Calculated properties

MgSnO3 (space group P4mm); hybrid DFT (HSE06); theoretical band gap: 2.88 eV [measured: MgSnO3 (phase not stated): optical gap 3.38 eV (film, direct allowed, spray-deposited from 1:1 Mg:Sn solution, annealed at 500 C, Tauc plot)]
C₄H₆Se (space group C2/c); LAK; theoretical band gap: 1.90 eV
AlB₅N₆ (space group P3m1), at 9 GPa; PBE0@PBE; theoretical band gap: 5.18 eV
La2VNiO6 (space group R-3), -0.5% biaxial strain in the (0001) plane; DFT (PBEsol) (remark: not the ground state); theoretical band gap: 0.00 eV
Ir₂FeMo (space group P4/mmm), -2.4% uniaxial strain along [001]; mTASK; theoretical band gap: 0.00 eV
Al₄CoMnO₈ (space group F-43m); PBEsol+DMFT (remark: not the ground state); theoretical band gap: 5.32 eV
Li₄Y₃Ge₄ (space group Immm); hybrid DFT (HSE06); theoretical band gap: 0.00 eV
FeRbSe₂ (space group C2/c); SCAN0; theoretical band gap: 3.03 eV